Computed values

Within HSEsol, Cu16GaSc8Te32Y7 in #1 is found to have an energy of formation of -0.97 eV per atom. Within DFT (r2SCAN), Co2InNb in #225 is found to have a largest atomic moment of 1.23 μB, a magnetisation of 0.40 T, a size of the spin polarisation at Fermi level of 95 % and a lead of parallel spins over the best other order of 29 meV per magnetic atom. Ba3O7Sr4 in #71 was studied in hybrid DFT (HSE06), where its calculated band gap equals 3.85 eV. Within DFT-PBEsol, Te10Ti23 in #12 is found to have a density of 6.28 g/cm³, an energy above competing phases of 36 meV/atom and a states at Fermi level of 0.91 per eV per atom. LuNi5 in #191 was studied in DFT (r2SCAN), where its net moment equals 0.33 μB per atom. The (100) surface of Ti2Ni3Sb3 in Imm2 (no spin) was studied in DFT (r2SCAN), where its surface energy equals 1.39 J/m². O40PbSn4TcTi14 in #2 was studied in DFT (r2SCAN), where its bulk modulus equals 193 GPa. CrGe4Sc2Se12Zr in #5 was studied in r2SCAN+rVV10 (remark: the magnetic order is undecided), where its largest atomic moment equals 2.87 μB, its magnetisation equals 0.00 T, its size of the spin polarisation at Fermi level equals 0.00 % and its lead of parallel spins over the best other order equals -2 meV per magnetic atom. CuGe2Ni5 in #139 was studied in DFT (r2SCAN), where its energy of formation equals -0.20 eV per atom. the La5RhSn4(115) surface in #63 was studied in DFT (r2SCAN), where its surface energy equals 0.72 J/m². Within DFT (r2SCAN), O5Pd2Sr3 in #71 is found to have a density of 6.28 g/cm³, an energy above competing phases of 30 meV/atom and a cohesive energy of 4.87 eV/atom. The (110) surface of Zn2SiO4 in I-42d (atoms: as cut, against: CdTe) was studied in r2SCAN+rVV10, where its semilocal ionisation energy equals 8.55 eV, its semilocal electron affinity equals 5.17 eV, its barrier for electrons from CdTe without a hybrid equals -0.84 eV, its barrier for holes from CdTe without a hybrid equals 3.04 eV and its limiting barrier from CdTe without a hybrid equals -0.84 eV.